Computed values

* C on O's site with added H near the interface of amorphous Al2O3 on bixbyite In2O3(001), 2.5 Å into the bixbyite In2O3 from interface 1: hybrid DFT (HSE06) (remark: one site in one model; the passivant doesn't stay bonded at the defect; its depth differs with its charge; this method missed its lab check) isotropic 115In hyperfine splitting constant of the atom bearing the most spin density, in the +4 charge state 4807.8 MHz
* Ga vacancy point defect near the junction of InP(001) and In$_{0.5}$Ga$_{0.5}$As lattice-coherent with it in the plane, depth 5.2 Å in In$_{0.5}$Ga$_{0.5}$As from interface 1, 4 As nearest neighbours: hybrid DFT (HSE06) (remark: one site in one model; the defect moves or rebonds away from this site; this method missed its lab check) isotropic 115In hyperfine splitting constant of the atom bearing the most spin density, in the +2 charge state 700.3 MHz
* In vacancy near the interface of HfO$_{2}$ on In-terminated InAs(001), InAs side of interface 2 between the lower cation-terminated InAs(001) surface and HfO$_{2}$, depth 1.0 Å, site bonded to 2 As and 2 O: hybrid DFT (HSE06) (remark: one site in one model; the defect moves or rebonds away from this site; this method missed its lab check) isotropic 115In hyperfine splitting constant of the atom bearing the most spin density, in the +2 charge state 3531.1 MHz